[transition-state theory on r2SCAN+rVV10 with PBEsol's prefactor] single Ru adatom on the Cu_0.75Mo_0.25 top layer of Cu(100) (remark: not checked against measurements; the added element's arrangement is assumed; the prefactor is assumed, and may be tenfold off): kex per path, adatom ↔ surface atom (T = 25 °C) = 0.0097 s⁻¹, kex per path, adatom ↔ surface atom (T = 100 °C) = 9.7 s⁻¹, kex per path, adatom ↔ surface atom (T = 250 °C) = 25000 s⁻¹, kex per path, adatom ↔ surface atom (T = 400 °C) = 2e+06 s⁻¹